Ta2Nb4As3P3 [C2], neutral arsenic antisite on the niobium site (As_Nb) (site 3 of 3), cell size N_atoms = 36 | r²SCAN+rVV10 (remark: doubtful: the moment doesn't fit the electron count, so bands are partly filled on this k-mesh) | net spin magnetisation per cell 0.666 Bohr magnetons | largest atomic spin magnetic moment 0.150 Bohr magnetons
In2Ga2Al3P7 [R3m], neutral indium-site vacancy (V_In) (site 1 of 2), cell size N_atoms = 42 | PBEsol+D3(BJ) (remark: doubtful: the moment doesn't fit the electron count, so bands are partly filled on this k-mesh) | net spin magnetisation per cell 1.207 Bohr magnetons | largest atomic spin magnetic moment 0.287 Bohr magnetons
MnGaAlO4 [Cmcm], neutral aluminum-site vacancy (V_Al), cell size N_atoms = 28 | PBEsol (remark: not the ground state) | net spin magnetisation per cell 17 Bohr magnetons | largest atomic spin magnetic moment 3.669 Bohr magnetons
In2AlP3 [P3m1], Cd substituting for In (site 3 of 4), 1 in 16 | r²SCAN0 (remark: doubtful) | net spin magnetisation per cell 0.000 Bohr magnetons | largest atomic spin magnetic moment 0.000 Bohr magnetons